ordered AlSe0.5S0.5 (space group P-6m2), phosphorus at the selenium position (PSe), doped with 25% phosphorus; PBE+D3(BJ); calculated occupied-unoccupied gap 0.000 eV
As4P3Br3, neutral vacant phosphorus site (VP) (site 2 of 3) in a sheet, 30-atom host supercell; HSE06 (remark: doubtful); calculated largest energy gap near the Fermi level 0.778 eV
ScInZr2N4 (space group R3m), cadmium at the indium position (CdIn), 1 out of 4; PET-OMAD-S (machine-learned potential); energy of substitution 0.23 eV
ordered Zr0.5Ti0.5N(110) surface (space group P4/mmm), slab thickness = 4.4 Å; PBEsol; near-Fermi-level density of states (DOS, window half-width ≈ 0.2 eV) 0.446 states/eV per atom
CoCu(11-20) surface (space group R-3m), slab thickness = 6.2 Å; AM05; calculated bandgap energy 0.00 eV
PtCoO2 delafossite; SevenNet-0 (machine-learned potential); mean atomic volume 10.6 Å³ per atom
ordered SnS0.75Se1.25 (space group Pm), two-dimensional structure, 1L; PET-OMAD-S+D3(BJ) (machine-learned potential); energy of cleavage 0.54 J m⁻²
ordered Rb0.5Na0.5F (space group P4/mmm); r2SCAN; formation energy -2.76 eV atom⁻¹
Nb(001) surface (space group Im-3m), slab thickness = 6.6 Å; rev-vdW-DF2 (remark: doubtful: it includes the strain energy of another functional's geometry); surface energy 2.85 J m⁻²; vs measured: Nb (Im-3m): mean surface energy 2.1 J/m² (high temperature, near melting point)
InGa2Al2SbAs4 (space group Cm); PBE; mean atomic volume 26.0 Å³ per atom
ordered MoSe1.25S0.75 (space group Cm), two-dimensional structure, 1L; r²SCAN+rVV10 (remark: doubtful); valence band maximum below the vacuum level 5.67 eV
Ba2ScTaO6 (space group Amm2), nitrogen at the oxygen position (NO) (next to 2 Ta), 1 out of 18; PBE; energy of substitution 4.78 eV
MgCdZnO3 (space group P3m1), neutral Cd vacancy, 24-atom cell, from the pure elements; PBEsol; formation energy 3.63 eV
In5AlN4As2 (space group Cm); SCAN; calculated bandgap energy 0.00 eV
NiAg2Cu2Al5 (space group Cm), (010) surface, 6.1 Å film; PBEsol; electron work function 4.66 eV
ZrNb3C4(11-20) surface (space group R-3m), slab thickness = 6.4 Å; PBE; near-Fermi-level density of states (DOS, window half-width ≈ 0.2 eV) 0.445 states/eV per atom